crystal, space group, case, method, remark, result
SnNiAg2(100) slab, #129, 6.3-Å-thick slab, DFT-PBEsol, -, work function Φ 4.56 eV
CaHfO2F2, R3m, -, HSE06@PBE, -, calculated minimum direct band gap 6.554 eV
Ti4ZrN5(001) slab, #71, 22.7-Å-thick slab, DFT-PBEsol, -, average distance from each atom to its closest neighbor 2.080 Å; film thickness (nucleus to nucleus) 21.17 Å; shortest interatomic contact 1.969 Å
monoclinic Ga2S3(010) slab, #9, 9.8-Å-thick slab, DFT-PBE, -, surface energy σ 0.41 J/m2
BiZn(001) slab, #61, 12.3-Å-thick slab, DFT (r2SCAN), -, calculated energy gap 0.00 eV
La8O4Se3S5, P1, -, DFT-PBEsol, -, calculated energy gap 2.09 eV
GeSi3, #160, -, DFT-PBE, doubtful: it includes the strain energy of another functional's geometry, E_f 0.03 eV atom⁻¹
ZrGeTe4, Cmc21, "neutral Zr vacancy, 36-atom cell, from the pure elements", DFT-PBEsol, doubtful: it includes the strain energy of another functional's geometry, E_form 4.67 eV
YSb, F-43m, "Zr substituting for Y, 1 in 16", DFT (r2SCAN), -, unit-cell parameter a 6.910 Å; mean dopant-site bond length (CN = 4) 2.822 Å; relative change in volume per atom -1.307 %
B33 NiZr(001) slab, -, 4.1-Å-thick slab, DFT-PBE, -, work function Φ 3.91 eV
TaNbN2, P-6m2, -, PET-OMAD-S (machine-learned potential), -, isotropic shear modulus μ (Hill approximation) 180.2 GPa; VRH Young's modulus 451.7 GPa; elastic constant C11 527.4 GPa; elastic constant C12 202.3 GPa; elastic constant C13 187.8 GPa; elastic constant C33 538.5 GPa
Ga7AlN8, #156, -, PBE0@PBE, -, calculated energy gap 4.14 eV
CuPt-ordered GaInSb2, -, "Zn on the In site (Zn_{In}), 25% Zn doping, in-plane biaxial strain of -1.5%, (0001) orientation (pseudocubic {111})", DFT-PBEsol, -, unit-cell parameter a 4.400 Å; c 21.73 Å; mean dopant-site bond length (CN = 4) 2.607 Å; relative change in volume per atom -1.775 %
Bi2TeSSe, -, 2D sheet, r2SCAN+D3(BJ), doubtful, ionization potential 6.24 eV
tetragonal GeO2(100) slab, -, 4.4-Å-thick slab, DFT-PBEsol, -, electron affinity 5.98 eV
TlAuI4, #14, "2D sheet, 2 ML", DFT-PBE, -, ionization potential 5.80 eV
GeSi3O8, #5, "N on the O site (N_{O}) (site 2 of 4), N doping level: 12.5%", revPBE, -, total spin magnetic moment of the cell 1 Bohr magnetons; largest on-site spin moment 0.556 Bohr magnetons
Cu3Se2(100) slab, #113, 12.5-Å-thick slab, vdW-DF2, -, calculated energy gap 0.00 eV
rhombohedral SnCdO3(11-20) slab, -, 11.0-Å-thick slab, DFT-PBEsol, -, ionization potential 6.87 eV
w-BN(10-10) slab, #186, 11.1-Å-thick slab, DFT-PBE, -, surface energy σ 1.95 J/m2
GaIn3Te2SeS, -, 2D sheet, DFT-PBEsol, -, ionization potential 5.65 eV
hexagonal LiIO3(10-10) slab, -, 9.4-Å-thick slab, DFT-PBEsol, -, electron affinity 2.86 eV
BiAsSb2S2Te4, #8, -, PBE+D3(BJ), -, mean separation ⟨d⟩ between bismuth and its 6 closest neighbors 3.075 Å; mean separation ⟨d⟩ between arsenic and its 6 closest neighbors 2.885 Å
Ti2CN(10-10) slab, #166, 4.3-Å-thick slab, DFT-PBEsol, -, work function Φ 4.32 eV